Simulation summary

According to DFT-r2SCAN, Na2Fe2OSe2 in I4/mmm has a root-mean-square displacement of selenium along the c axis at 298 K of 0.094 angstrom and a root-mean-square displacement of selenium perpendicular to the c axis at 298 K of 0.093 angstrom.

According to DFT-r2SCAN, orthorhombic Be2 S3 Zn1 in Fdd2 has a phonon cut-off frequency ν_max of 622 cm^-1, a highest longitudinal-optic mode frequency at the Brillouin zone centre of 622 cm^-1, a centroid of the phonon DOS of 335 cm^-1, a Debye temperature from the mean phonon frequency of 643 K, a largest frequency gap in the phonon band structure of 95 cm^-1 and a vibrational zero-point energy of 62.3 meV per atom.

According to DFT-r2SCAN, orthorhombic Be1 Hg1 S2 in Pmn2_1 has a clamped-ion dielectric permittivity ε(∞) of 6.67, a lattice contribution to the permittivity ε_latt of 6.56, an index of refraction of 2.58, a birefringence of 0.225, a reflectance in the transparent region below the gap of 0.195 and a high-frequency polarizability α_∞ of 12.0 Å³ per formula unit.

At the r2SCAN+rVV10 level, hexagonal Al1 Ga3 Se4 in P6_3mc (at 300 K) shows a phononic part of the thermal conductivity for heat flow along the crystallographic a axis of 25 W/(m·K), a lattice thermal conductivity κ_l in the b direction of 25 W/(m·K) and a κ_lat (c axis) of 0.84 W/(m·K).

According to DFT-r2SCAN, monoclinic Ga2 La4 O9 in P2_1/c has a one-dimensional rms displacement of La atoms at 298 K of 0.074 angstrom, a one-dimensional rms displacement of Ga atoms at 298 K of 0.071 angstrom and a one-dimensional rms displacement of O atoms at 298 K of 0.097 angstrom.

At the DFT-r2SCAN level, Mg3ZnO4 in Cm shows a refractive index with the optical electric field at polar angle 34° from the z-axis and azimuthal angle 180° from the x-axis of 1.747, a refractive index for polarisation parallel to the b-axis of 1.758 and a refractive index with the optical electric field at polar angle 56° from the z-axis and azimuthal angle 0° from the x-axis of 1.770.

At the r2SCAN with spin–orbit coupling level, monoclinic C2H6Ag2N12 in C2/c (remark: The undoped crystal's own electrons and holes change the coefficient by 10 μV/K or more up to 10¹⁸ per cm³ at 600 K and up to 10¹⁹ at 900 K, and the second set's often at heavier doping and lower temperature too. Those values hang on the gap, and on giving electrons and holes the same relaxation time. r2SCAN usually makes a gap too narrow. HSE06 gives these bands a gap of 1.70 eV) shows a thermopower S (undoped, T = 600 K) of 584 μV/K and a thermopower S (undoped, T = 900 K) of 430 μV/K.

At the HSE06 with spin–orbit coupling level, conduction-band electrons in tetragonal Hg1 Mg2 Se5 Zn2 in I-4m2 shows a (PF/τ)_max (300 K) of 1.6 ×10¹⁰ W/(m K² s), a (PF/τ)_max (600 K) of 4.2 ×10¹⁰ W/(m K² s) and a (PF/τ)_max (900 K) of 7.1 ×10¹⁰ W/(m K² s).

At the r2SCAN+rVV10 level, Cs2AgInCl6 double perovskite in Fm-3m shows a formation energy per atom of -1.75 eV atom⁻¹.

At the r2SCAN+rVV10 level, monoclinic PbC10N2H8Br2 in C2/m (remark: without LO-TO splitting) shows a highest-frequency Γ mode without LO–TO splitting of 3196 cm^-1.

According to HSE06 with spin–orbit coupling, hole-type charge carriers in tetragonal Ge1 Hf2 O8 Zr1 in I-42m has a (PF/τ)_max (300 K) of 21 ×10¹⁰ W/(m K² s), a (PF/τ)_max (600 K) of 41 ×10¹⁰ W/(m K² s) and a (PF/τ)_max (900 K) of 47 ×10¹⁰ W/(m K² s).

According to r2SCAN+U, NaNiAsO4 in R-3 (remark: without LO-TO splitting) has a highest-frequency Γ mode without LO–TO splitting of 951 cm^-1.

According to DFT-r2SCAN, tetragonal Ni4 Sb4 Zr3 in I-42m has a convex hull distance ΔE_hull of 0.0 meV per atom, a cohesive energy of the solid of 4.90 eV atom⁻¹, a crystal density of 7.47 g/cc and a formation enthalpy with spin-orbit coupling of -0.729 eV atom⁻¹.

According to r2SCAN+U and HSE06, LiNbO3-type LiUO3 (remark: signs depend on the cell's orientation) has a piezoelectric stress coefficient e15 of -0.23 C m⁻², a piezoelectric stress coefficient e22 of -0.09 C m⁻², a piezoelectric stress coefficient e31 of -2.88 C m⁻² and a piezoelectric stress coefficient e33 of -3.44 C m⁻².

According to r2SCAN+rVV10, monoclinic Br3 Ir1 in C2/m (at 300 K) has a frequency ω at which the normalized cumulative κ_L reaches 50% of 39 cm^-1 and a frequency ω at which the normalized cumulative κ_L reaches 90% of 90 cm^-1.

According to HSE06 with spin–orbit coupling, hole-type charge carriers in tetragonal Al1 Ca1 O4 Y1 in I4mm has a S at carrier concentration 1e+18 cm⁻³ and T = 300 K of 596 μV/K, a S at carrier concentration 1e+19 cm⁻³ and T = 300 K of 398 μV/K, a S at carrier concentration 1e+20 cm⁻³ and T = 300 K of 200 μV/K and a S at carrier concentration 1e+21 cm⁻³ and T = 300 K of 62 μV/K.

At the DFT-r2SCAN level, Tb2O2S in P-3m1 (at 300 K) shows a frequency ω at which the normalized cumulative κ_L reaches 50% of 71 cm^-1 and a frequency ω at which the normalized cumulative κ_L reaches 90% of 147 cm^-1.

According to r2SCAN with spin–orbit coupling, hexagonal Cu1 Ge1 Tm1 in P6_3/mmc (remark: The undoped crystal's own electrons and holes change the coefficient by 10 μV/K or more up to 10²¹ per cm³ at 300 K, up to 10²¹ at 600 K and up to 10²¹ at 900 K, and the second set's often at heavier doping and lower temperature too. Those values, of which some even have their sign reversed, hang on the overlap, and on giving electrons and holes the same relaxation time. r2SCAN can close a real gap. In the DFT code and without spin-orbit coupling, HSE06 gives these bands no gap) has a 300 K intrinsic carrier concentration of 1.1e+21 cm⁻³, a 600 K intrinsic carrier concentration of 1.2e+21 cm⁻³ and a 900 K intrinsic carrier concentration of 1.3e+21 cm⁻³.

At the DFT-r2SCAN level, Ga2Si2O7 in P21/c shows an averaged Ga self-IFC of 320 N/m, an averaged Si self-IFC of 745 N/m and an averaged O self-IFC of 346 N/m.

At the HSE06 with spin–orbit coupling level, conduction-band electrons in kuksite (Pb3Zn3(TeO6)(PO4)2) shows a (PF/τ)_max (300 K) of 3.0 ×10¹⁰ W/(m K² s), a (PF/τ)_max (600 K) of 8.1 ×10¹⁰ W/(m K² s) and a (PF/τ)_max (900 K) of 14 ×10¹⁰ W/(m K² s).

According to r2SCAN+U, double perovskite La2FeCrO6 in P2_1/c (at 600 K) has an intragrain lattice thermal conductivity along a for a grain size of 100 nm of 2.2 W/(m·K), a b-axis κ_ph within one 100 nm crystallite of 2.0 W/(m·K) and a lattice thermal conductivity along the c axis within a single 100 nm grain of 2.0 W/(m·K).

At the DFT-r2SCAN level, orthorhombic As2 O5 in P2_12_12_1 (at 300 K) shows a phononic part of the thermal conductivity for heat flow along the crystallographic a axis of 8.5 W/(m·K), a lattice thermal conductivity κ_l in the b direction of 2.3 W/(m·K) and a κ_lat (c axis) of 3.1 W/(m·K).

At the DFT-r2SCAN level, orthorhombic Al2 Co1 Y1 in Cmcm shows a resistivity at 300 K with current parallel to a of 26 micro-ohm cm, a b-axis resistivity at 300 K of 65 micro-ohm cm and a ρ_c(300 K) of 34 micro-ohm cm.

At the DFT-r2SCAN level, hexagonal Al1 Co1 La3 S7 in P6_3 shows a pressure coefficient dω/dp of the highest optical phonon of 8.7 cm-1/GPa, a mode Grüneisen parameter γ of the highest optical phonon of 1.05, a smallest Gruneisen parameter of phonon modes at 50 cm-1 and above of -0.14 and a bulk modulus B of 58 GPa.